Simulation summary

Formula & Space group & Functional & Mixing enthalpy with respect to P3m1 RbScSbH and P3m1 RbAlSbH [meV atom⁻¹] \\
\hline
rhombohedral Rb3Sc2AlSb3H3 & R3, rhombohedral & GAM & 17.14 \\
rhombohedral Rb3ScAl2Sb3H3 & R3, rhombohedral & GAM & 17.72 \\